Simulation summary

calcium metagermanate (space group R-3c) by DFT-r2SCAN -> density 3.700 g/cm^3, mean NN distance 1.834 Å, unit-cell edge length a 5.555 Å, length of lattice vector c 16.19 Å, ⟨dNN⟩ (Ge site, 3-fold coordination) 1.704 Å [measured: CaGeO3 (perovskite, Pnma): density = 5.17 g/cm³]